DFT results

band alignment in G0W0 (on r2SCAN's bands) predicts that a tetragonal SnTa2O7(001) slab in I-4m2 has an IP (G0W0) of 8.22 eV and a one-shot GW electron affinity at the most stable facet of 3.65 eV. DFT-HSE06 predicts that Ba2HfZrO6 in Fm-3m has a calculated smallest direct gap of 4.91 eV. the learned potential PET-MAD (on structures that it relaxed and DFT didn't) predicts that tetragonal BaLa2PtO5 in P4/mbm (ion: Cu, by: interstitial) has a MLIP-predicted Em(Cu_i) of 1.97 eV and an Em (Cu_i, 3D, MLIP) of 1.98 eV. DFT-r2SCAN predicts that orthorhombic Cs2Na3GdO4 in Ibam (remark: the magnetic order is undecided) has a net magnetization of 0.70 Bohr magnetons per atom. HSE06+D3 gives orthorhombic Cu2Al2SeS3 in Cmm2 a cell volume per atom of 18.6 Å3/atom. DFT-HSE06 predicts that orthorhombic Rb2PbTe2 in Pnma has a calculated band gap Eg of 1.52 eV. r2SCAN+rVV10 predicts that Th2PaO5Te in P4/nmm (remark: the magnetic order is undecided) has a net magnetization of 0.11 Bohr magnetons per atom. DFT-r2SCAN gives Si: silicon with 2 Pt and 2 H added, in charge state −2, structure 05c96a an E − E_initial of -0.27 eV. HSE06, with the vacuum from r2SCAN+rVV10 predicts that a cubic Tl3TaS4(110) slab in I-43m has an IP (HSE06, most stable facet) of 5.88 eV and a HSE06 electron affinity of 2.65 eV. DFT-r2SCAN gives MgAl2As2 in R-3m a net magnetization of 0.00 Bohr magnetons per atom. HSE06 defect energies in mass action gives 4H-SiC, doped with 10^20.15 cm⁻³ Al, grown at 2200 °C with anion share 0.8 (remark: in holes, at the solubility limit) a log₁₀(doping limit/cm⁻³) of 19.33. r2SCAN+rVV10 gives Li4TeI2 in R-3m a crystallographic density Dx of 3.47 g/cm^3, a formation energy ΔEcp relative to the most competing phases of 17 meV/atom and an E_coh per atom of 2.97 eV per atom. r2SCAN+rVV10 predicts that orthorhombic YIr in Cmcm has a formation energy from the elements of -0.77 eV per atom. Measurements on YIr (phase not stated) find a formation enthalpy of -0.683 eV/atom (298 K, high temperature calorimetry). VASP (PBE, half hole) gives H3CO–Si(O)(O)–Si–NH2 dimers at +1.5% strain an oxygen 1s binding-energy shift ΔEB of 0.49 eV and a left-atom Si 2p BE shift of 2.62 eV. the study of adsorption in HSE06+D4 (starting from r2SCAN+rVV10's structures) gives the (110) surface of Cd2P3Cl in C2/c a CO adsorption energy (HSE06+D4) of -0.43 eV. DFT-r2SCAN gives rhombohedral Ti3Cd2C2 in R-3m a net magnetization of 0.00 Bohr magnetons per atom. DFT-r2SCAN gives a B2 ThSb(110) slab an E_surf of 0.77 J/m2. DFT-r2SCAN predicts that tetragonal Ni6SnTe2 in I4mm has a weighted surface energy γ̄ (Wulff shape) of 0.71 J/m2, a largest {hkl} Wulff area fraction of 57 %, an ECS flatness of 2.88, an elongation of the equilibrium crystal shape of 1, a Wulff shape sphericity Ψ of 0.77 and a formation energy of a 5 nm nanoparticle of -0.041 eV per atom. DFT-r2SCAN predicts that tetragonal Ho2NiSb2 in P-4m2 has a formation energy from the elements of -1.12 eV per atom. VASP (PBEsol) predicts that Cu2O grown in a hydrogen ambient (10^−2 bar, 1100 °C, anion share 0.6) with Na at a doping level of 10^20.7 cm⁻³ and given a post-growth anneal at 600 °C (remark: hydrogen from H2 or its compound with the anion, whichever gives it the lower chemical potential) has an acceptor ionisation energy of 0.145 eV. PET-MAD, on structures that it relaxed and DFT didn't gives the (010) surface of NdMg2Rh in Cmcm (remark: on (010), nearest to Mg) a ΔE‡(N2* dissociation, MLIP//MLIP) of 0.60 eV, a N2 dissociation TS energy from a machine-learning potential on structures it optimized of -0.32 eV and a MLIP energy of adjacent coadsorbed N2 fragments (MLIP-relaxed structures) of -2.59 eV. DFT-r2SCAN gives orthorhombic ScPS in Pnma a calculated band gap Eg of 0.00 eV. DFT-r2SCAN predicts that GdNiSb in F-43m has a crystallographic density Dx of 8.66 g/cm^3, a formation energy ΔEcp relative to the most competing phases of -45 meV/atom and an E_coh per atom of 4.69 eV per atom. RPBE gives a monoclinic PdPtCu(001) slab in C2/m a ΔE_O (RPBE) of 1.15 eV, a DFT-RPBE OH adsorption energy of 0.34 eV and an E_ads(O) − E_ads(OH) (RPBE) of 0.81 eV.